Computed values

Fe1 Nb2 (No. 139), (1 1 0) surface plane / r2SCAN / surface energy 2.4 J/m2